Computed values

At the HSE06+BSE level, Cs2Rb3LiF6 in C2 shows a binding energy Eb of the lowest-energy direct exciton of 1.443 eV, a first bright exciton energy EX of 5.330 eV and a BSE refractive index at 589 nm of 1.501.